We ran PBEsol on CMn3Sn (No. 221) (+1.2% biaxial strain in the (111) plane) and found that its net spin moment is 0.62 μ_B/atom. Measurements on unstrained CMn3Sn (perovskite, Pm-3m) find a saturation moment per atom of 0.42 μB (ferromagnetic, per Mn atom).